DFT results

rigid-ion Morse (force field) gives titanium orthosilicate (space group I-4m2) a TiO2–SiO2 mixing energy (I41/amd endmembers as reference) of 53.87 meV atom⁻¹.